Li₄Si₂Se₃S₃ (P1, #1); PBEsol; polycrystalline longitudinal sound velocity: 4.363 km/s; transverse wave speed cT in a polycrystalline solid: 2.186 km/s; θD from the mean sound velocity: 265.3 K
VGa2Al8 (P-1), Tl substituting for Ga, 1 in 6; HSE06; substitutional energy: 1.25 eV
LaPt₆Ga₄ (P-6m2, #187), Ga-site Li (Li_Ga) (9-fold site), 1 in 12; HSE06; mean density of states in a window of roughly ±0.4 eV centred on EF: 0.328 states/eV per atom
AuIn₃(1 0 0) surface (Pmmn, #59), 10.4 Å film; r²SCAN+D3(BJ)-ATM+SOC; mean density of states in a window of roughly ±0.2 eV centred on EF: 0.440 states/eV per atom